Si: the Si(001) surface with 1 B, 1 P and 3 H added, and 1 Si removed, structure 24be63; PBEsol; energy change from the start: 0.72 eV